1. TS for the homogeneous vapor-phase exchange of ligands that converts Pt(CH$_2$CHCH$_2$)$_2$ and GeH$_4$ into PtH(CH$_2$CHCH$_2$) and GeH$_3$CH$_2$CHCH$_2$, S = 0 pathway, step 2 of 2: ωB97X-D3(BJ) interatomic distance R(Pt-C) for the bond cleaved during the reaction 2.21 Å, Mayer bond order (MBO) of the Pt–C bond cleaved during the reaction 1.00, interatomic distance R(Ge-H) for the bond cleaved during the reaction 2.99 Å, Mayer bond order (MBO) of the Ge–H bond cleaved during the reaction 0.03, r_Pt–H (bond formed during the reaction) 1.60 Å, Mayer bond index of the Pt-H bond that the reaction creates 0.85
2. the reactant complex of the gas-phase ligand exchange Pt(CH3)2(cod) + AlI3 → Pt(CH3)(cod)I + Al(CH3)I2, singlet; cod: 1,5-cyclooctadiene: ωB97X-D3(BJ) interatomic distance R(Pt-C) for the bond cleaved during the reaction 2.05 Å, Mayer bond order (MBO) of the Pt–C bond cleaved during the reaction 0.94, interatomic distance R(Al-I) for the bond cleaved during the reaction 2.51 Å, Mayer bond order (MBO) of the Al–I bond cleaved during the reaction 0.99, r_Pt–I (bond formed during the reaction) 3.90 Å, Mayer bond index of the Pt-I bond that the reaction creates 0.07